Task: estimate the LDA result for KYCdN2 (#115).
Answer: heat of formation -0.58 eV per atom

Q: What does MACE-MPA-0 (machine-learned potential) give for hexagonal GeSb2Te4 (R-3m) (remark: doubtful: it includes the strain energy of another functional's geometry)?
A: The heat of formation is -0.02 eV per atom.
Experiment gives GeSb2Te4 (R-3m) a formation enthalpy of -79.14 kJ/mol (layered tetradymite-like, 298 K, silver-saturated, extrapolated from 455-505 K, EMF of galvanic cells).

Task: estimate the PBE result for WMoO6 (Pmma).
Answer: heat of formation -2.06 eV per atom

Q: What does r²SCAN give for SrPbRu2O6 (#31)?
A: The heat of formation is -1.59 eV per atom.

Q: What does PBE give for Mg3AlGaO6 (#160)?
A: The heat of formation is -2.46 eV per atom.

Q: What does PBE give for CeB6 (Pm-3m)?
A: The heat of formation is -0.52 eV per atom.
In experiments on it, the formation enthalpy is -351.6 kJ/mol (298 K).

Q: What does rev-vdW-DF2 give for PbCdCl4 (#10)?
A: The heat of formation is -1.23 eV per atom.

Task: estimate the PBE result for Zr6BiSb (P-6m2).
Answer: heat of formation -0.29 eV per atom

Task: estimate the MACE-MPA-0 (machine-learned potential) result for LaScO3 (P3m1).
Answer: heat of formation -3.46 eV per atom

Q: What does PBE give for LiCu3In2 (#164)?
A: The heat of formation is 0.06 eV per atom.

Task: estimate the PBE result for Sr2LaTaO6 (#123).
Answer: heat of formation -2.77 eV per atom

Q: What does MACE-MPA-0 (machine-learned potential) give for HfNbN2 (#123)?
A: The heat of formation is -1.39 eV per atom.

Task: estimate the SevenNet-l3i5+D3(BJ) (machine-learned potential) result for SnZnO2 (#99).
Answer: heat of formation -1.20 eV per atom

Task: estimate the PBEsol result for LiScRu2O6 (#121).
Answer: heat of formation -1.64 eV per atom

Task: estimate the PET-OMAD-S (machine-learned potential) result for C15 NaPt2 (Fd-3m).
Answer: heat of formation -0.28 eV per atom

Task: estimate the PBE+D3(BJ) result for InBNP (#156).
Answer: heat of formation 0.38 eV per atom

Task: estimate the PBE result for Ag2Sn2C3 (R3m) (remark: doubtful: it includes the strain energy of another functional's geometry).
Answer: heat of formation 1.23 eV per atom

Task: estimate the MACE-MPA-0 (machine-learned potential) result for zirconium silicate (ZrSiO4) (#216).
Answer: heat of formation -3.06 eV per atom
As measured, ZrSiO4 (phase not stated) has a formation enthalpy of -484 kcal/mol (298 K).

Q: What does PBEsol give for ordered SnS0.25Se0.75 (#74)?
A: The heat of formation is -0.49 eV per atom.

Q: What does revPBE give for Ca2ScNbO6 (#123) (remark: doubtful: it includes the strain energy of another functional's geometry)?
A: The heat of formation is -2.84 eV per atom.

Task: estimate the r²SCAN result for InGaSe3 (#148).
Answer: heat of formation -0.56 eV per atom

Q: What does PET-OMat-S (machine-learned potential) give for tin carbide (SnC) (#160)?
A: The heat of formation is 0.76 eV per atom.

Task: estimate the revPBE result for anatase titanium dioxide (#141) (started as C2/c) (remark: doubtful: it includes the strain energy of another functional's geometry).
Answer: heat of formation -2.89 eV per atom
As measured, it has a formation enthalpy of -939.7 kJ/mol (anatase, 298 K).

Q: What does PBE+U give for Ag4CrFe3O8 (#12)?
A: The heat of formation is -1.23 eV per atom.